First-principles data

According to SOGGA, V_{Nb}^× (site 2 of 4) in Nb15In intermetallic (space group No. 221) (Nb-rich case, periodic cell with 32 atoms) (remark: doubtful: it includes the strain energy of another functional's geometry) has a formation energy of 3.07 eV.
According to DFT-PBEsol, H_{i}^× in Nb2RuSi2 (niobium ruthenium silicide) (space group No. 12) (30-atom supercell, elemental reference states) has a formation energy of -0.59 eV.
At the optB88-vdW level, V_{O}^× in Ba5Au2O8 (barium gold oxide) (space group No. 139) (30-atom supercell, elemental reference states) shows a formation energy of 2.94 eV.
At the r2SCAN+D3(BJ)-ATM level, V_{Te}^× (next to 1 Hf and 2 Nb) in a sheet of Hf2NbTe6 (hafnium niobium telluride) (27-atom supercell, elemental reference states) shows a formation energy of 1.93 eV.
At the DFT-PBEsol level, V_{In}^× in Sc5In2Al intermetallic (space group No. 139) (32-atom supercell, elemental reference states) shows a formation energy of 2.22 eV.
According to DFT-PBEsol, a neutral Y vacancy (7-fold site) in Y2CuSe (space group P21/m) (32-atom cell, from the pure elements) has a formation energy of 2.97 eV.
At the MACE-MPA-0+D3(BJ) (machine-learned potential) level, S_{Ga}^× (site 7 of 8) in Ga8TeSe5S2 (space group No. 156) (48-atom supercell, elemental reference states) shows a formation energy of 2.27 eV.
According to r2SCAN+D3(BJ)-ATM, Cd_{i}^× in Cd7HgS7Se (space group No. 8) (32-atom supercell, elemental reference states) has a formation energy of 0.87 eV.
According to r2SCAN+SOC, a neutral In vacancy (3-fold site) in La3Rh2In3 (space group P-1) (32-atom cell, from the pure elements) (remark: doubtful: it includes the strain energy of another functional's geometry) has a formation energy of 2.22 eV.
According to r2SCAN+SOC, V_{Ag}^× (site 1 of 3) in BaAg12 intermetallic (space group No. 12) (Ba-rich case, periodic cell with 26 atoms) (remark: doubtful: it includes the strain energy of another functional's geometry) has a formation energy of 0.81 eV.
According to BEEF-vdW, Rh_{Ir}^× in Mg4IrRhSn2 intermetallic (space group No. 187) (32-atom supercell, elemental reference states) (remark: doubtful: it includes the strain energy of another functional's geometry) has a formation energy of -0.20 eV.
At the DFT-HSE06 level, a neutral Hf interstitial in Hf2Ti4In2C (space group I4/mmm) (36-atom cell, from the pure elements) (remark: doubtful: it includes the strain energy of another functional's geometry) shows a formation energy of 4.58 eV.
At the optB88-vdW level, Ir_{Hf}^× (14-fold site) in Hf6IrSb2 (hafnium iridium antimonide) (space group No. 157) (27-atom supercell, elemental reference states) (remark: doubtful: it includes the strain energy of another functional's geometry) shows a formation energy of 0.84 eV.
According to SevenNet-0 (machine-learned potential), H_{i}^× in Ca6InO8 (calcium indium oxide) (space group No. 225) (30-atom supercell, elemental reference states) has a formation energy of -2.46 eV.
According to DFT-HSE06, Hf_{As}^× (site 2 of 2) in Ca3Sc2HfAs6 (calcium scandium hafnium arsenide) (space group No. 12) (36-atom supercell, elemental reference states) (remark: doubtful: it includes the strain energy of another functional's geometry) has a formation energy of 1.86 eV.
At the DFT-HSE06 level, Li_{i}^× in CsSrF3 (cesium strontium fluoride) (space group No. 167) (30-atom supercell, elemental reference states) (remark: doubtful: it includes the strain energy of another functional's geometry) shows a formation energy of 1.85 eV.
According to DFT-HSE06, a neutral Sr vacancy in Sr2PtAuN (space group P4/mmm) (30-atom cell, from the pure elements) (remark: doubtful: it includes the strain energy of another functional's geometry) has a formation energy of 2.43 eV.
According to DFT-r2SCAN, V_{Sr}^× (next to 6 Au, 3 Ga and 3 Mg) in Sr3Mg2Au4Ga2 intermetallic (space group No. 164) (44-atom supercell, elemental reference states) has a formation energy of 2.42 eV.
At the r2SCAN+D3(BJ) level, V_{O}^× (next to 3 Y and 1 Zr) in Y6ZrO12 (yttrium zirconium oxide) (space group No. 148) (38-atom supercell, elemental reference states) (remark: doubtful: it includes the strain energy of another functional's geometry) shows a formation energy of -0.30 eV.
According to optB88-vdW, Sc_{Ir}^× in Sc2IrCo3 intermetallic (space group No. 166) (24-atom supercell, elemental reference states) (remark: doubtful: it includes the strain energy of another functional's geometry) has a formation energy of 2.41 eV.
At the DFT-HSE06 level, V_{Fr}^× in FrKAu4P2 (francium potassium gold phosphide) (space group No. 119) (32-atom supercell, elemental reference states) (remark: doubtful: it includes the strain energy of another functional's geometry) shows a formation energy of 2.45 eV.
At the DFT-PBEsol level, Mo_{Nb}^× in NbMoO4 (niobium molybdenum oxide) (space group No. 119) (30-atom supercell, elemental reference states) shows a formation energy of 2.27 eV.
At the DFT-r2SCAN level, V_{Fe}^× (9-fold site) in Ce2Fe12Co5 intermetallic (space group No. 166) (38-atom supercell, elemental reference states) (remark: doubtful) shows a formation energy of 1.80 eV.
According to DFT-PBEsol, V_{Cs}^× in CsLaTe2 (cesium lanthanum telluride) (space group No. 194) (32-atom supercell, elemental reference states) has a formation energy of 3.07 eV.
At the r2SCAN+rVV10 level, V_{O}^× (site 6 of 8) in Al2TaNbO8 (aluminum tantalum niobium oxide) (space group No. 8) (36-atom supercell, elemental reference states) (remark: doubtful: it includes the strain energy of another functional's geometry) shows a formation energy of 6.81 eV.
At the DFT-HSE06 level, a neutral Pt-on-Pd antisite in PtPdIn (space group C2/m) (36-atom cell, from the pure elements) (remark: doubtful: it includes the strain energy of another functional's geometry) shows a formation energy of 0.21 eV.
According to DFT-PBEsol, V_{Al}^× (13-fold site) in YMn2Al5 intermetallic (space group No. 139) (32-atom supercell, elemental reference states) has a formation energy of 2.83 eV.
At the DFT-PBEsol level, V_{Ni}^× in TaNbCo5Ni intermetallic (space group No. 123) (32-atom supercell, elemental reference states) shows a formation energy of 2.34 eV.
According to r2SCAN+D3(BJ)-ATM, Li_{i}^× in ScInN2 (scandium indium nitride) (space group No. 15) (32-atom supercell, elemental reference states) has a formation energy of 3.27 eV.
At the TM level, V_{C}^× (site 1 of 5) in ZrWTi3C5 (zirconium tungsten titanium carbide) (space group No. 160) (40-atom supercell, elemental reference states) (remark: doubtful: it includes the strain energy of another functional's geometry) shows a formation energy of 0.95 eV.
At the DFT (LDA) level, Ge_{Se}^× in a sheet of Ge2SSe (32-atom supercell, elemental reference states) (remark: doubtful: it includes the strain energy of another functional's geometry) shows a formation energy of 2.34 eV.
At the DFT-PBEsol level, V_{O}^× in NaCd2GaO4 (sodium cadmium gallium oxide) (space group No. 121) (40-atom supercell, elemental reference states) shows a formation energy of 3.24 eV.